Computed values

HSE06 on r2SCAN geometries predicts that an In atom (bonded to 5 O; 3.86 Å from the defect) at an O vacancy (charge +2; the missing O was bonded to 1 In and 2 Ga; nearest metals In at 1.8 Å, Ga at 2.2 Å, Ga at 2.5 Å, In at 3.2 Å and Ga at 3.5 Å) in amorphous In-Ga-Zn-O (In:Ga:Zn = 1:4:1) (remark: such values missed their lab check, which had only other elements; a learned potential made the glass; includes a lasting rearrangement of the glass) has a quadrupole coupling C_Q of ¹¹⁵In of 271 MHz. r2SCAN gives an In atom (bonded to 5 O at 2.04 to 2.23 Å) (the higher in coupling of 2 such) in amorphous indium-zinc oxide (5:1 In:Zn) (quenched structure 5, no defects) (remark: such values missed their lab check, which had only other elements; a learned potential made the glass) a quadrupole coupling C_Q of ¹¹⁵In of 132 MHz and a field-gradient asymmetry η of 0.42. r2SCAN gives an In atom (bonded to 5 O at 2.09 to 2.24 Å) in amorphous In-Ga-Zn-O (In:Ga:Zn = 2:1:3) (quenched structure 7, no defects) (remark: such values missed their lab check, which had only other elements; a learned potential made the glass) a quadrupole coupling C_Q of ¹¹⁵In of 286 MHz and a field-gradient asymmetry η of 0.32. r2SCAN gives an In atom (bonded to 6 O at 2.09 to 2.43 Å) in amorphous In-Ga-Zn-O (In:Ga:Zn = 3:2:1) (quenched structure 3, no defects) (remark: such values missed their lab check, which had only other elements; a learned potential made the glass; the sign means little, as η is near 1) a quadrupole coupling C_Q of ¹¹⁵In of 255 MHz and a field-gradient asymmetry η of 0.92. LAK on r2SCAN geometries gives an In atom (bonded to 5 O; 3.44 Å from the defect) at interstitial H (charge +1; as a hydroxyl; nearest metals Zn at 2.6 Å, In at 2.6 Å, Ga at 2.6 Å, In at 2.7 Å and Zn at 2.8 Å) in InGaZnO4 in the amorphous phase (remark: such values missed their lab check, which had only other elements; a learned potential made the glass; includes a lasting rearrangement of the glass) a quadrupole coupling C_Q of ¹¹⁵In of -171 MHz. LAK on r2SCAN geometries gives an In atom (bonded to 6 O; 2.94 Å from the defect) at an O vacancy holding two H (charge +2; as one H on metal and a hydroxyl; the missing O was bonded to 4 In; nearest metals In at 2.2 Å, In at 2.2 Å, In at 2.2 Å, In at 2.7 Å and In at 3.8 Å) in amorphous indium-gallium oxide (3:1 In:Ga) (remark: such values missed their lab check, which had only other elements; a learned potential made the glass) a quadrupole coupling C_Q of ¹¹⁵In of 162 MHz. LAK on r2SCAN geometries gives an In atom (bonded to 6 O; 2.67 Å from the defect) at an O vacancy holding two H (charge +2; as one H on metal and a hydroxyl; the missing O was bonded to 1 In, 2 Ga and 1 Zn; nearest metals Ga at 1.8 Å, Ga at 2.3 Å, In at 2.4 Å, Zn at 2.8 Å and Ga at 3.4 Å) in amorphous In-Ga-Zn oxide (In:Ga:Zn = 2:3:1) (remark: such values missed their lab check, which had only other elements; a learned potential made the glass) a quadrupole coupling C_Q of ¹¹⁵In of 242 MHz. r2SCAN gives an In atom (bonded to 6 O; 2.73 Å from the defect) at interstitial H (charge +1; as a hydroxyl; nearest metals In at 2.6 Å, Ga at 2.6 Å, In at 2.7 Å, In at 2.8 Å and In at 3.5 Å) in amorphous indium-gallium oxide (2:1 In:Ga) (remark: such values missed their lab check, which had only other elements; a learned potential made the glass) a quadrupole coupling C_Q of ¹¹⁵In of 283 MHz and a field-gradient asymmetry η of 0.53. HSE06 on r2SCAN geometries gives an In atom (bonded to 6 O at 2.06 to 2.25 Å) in In2O3 in the amorphous phase (quenched structure 6, no defects) (remark: such values missed their lab check, which had only other elements; a learned potential made the glass) a quadrupole coupling C_Q of ¹¹⁵In of -128 MHz. r2SCAN gives an In atom (bonded to 5 O and 1 H; to 5 O without the defect; 2.02 Å from the defect) at interstitial H (charge -1; as H on metal; nearest metals In at 1.9 Å, In at 2.0 Å, Zn at 2.9 Å, In at 3.1 Å and In at 3.1 Å) in amorphous indium-zinc oxide (2:1 In:Zn) (remark: such values missed their lab check, which had only other elements; a learned potential made the glass; usually not the lowest form at this charge) a quadrupole coupling C_Q of ¹¹⁵In of 103 MHz and a field-gradient asymmetry η of 0.76. LAK on r2SCAN geometries predicts that an In atom (bonded to 5 O; 3.87 Å from the defect) at an O vacancy holding one H (charge -1; as H on metal; the missing O was bonded to 1 Ga and 3 Zn; nearest metals Zn at 1.7 Å, Ga at 2.1 Å, Zn at 2.5 Å, Zn at 2.8 Å and In at 2.8 Å) in amorphous In-Ga-Zn-O (In:Ga:Zn = 2:1:2) (remark: such values missed their lab check, which had only other elements; a learned potential made the glass; it may ionize in a larger cell; metals trap two of the electrons, and in HSE06 such forms are almost never as stable as charge +1) has a quadrupole coupling C_Q of ¹¹⁵In of -126 MHz. LAK on r2SCAN geometries gives an In atom (bonded to 6 O; 3.90 Å from the defect) at an O vacancy (charge +2; the missing O was bonded to 2 In and 1 Ga; nearest metals In at 2.3 Å, In at 2.4 Å, Ga at 3.3 Å, In at 3.4 Å and In at 3.6 Å) in amorphous In-Ga oxide (In:Ga = 1:1) (remark: such values missed their lab check, which had only other elements; a learned potential made the glass) a quadrupole coupling C_Q of ¹¹⁵In of -127 MHz.